With PBEsol, we obtain for Cu3NiZn4 (I4/mmm) (remark: doubtful: the cell and its end members may not have kept one structure) an energy relative to the composition-weighted average of CuZn and NiZn in their P4/mmm forms of 3.742 meV/atom.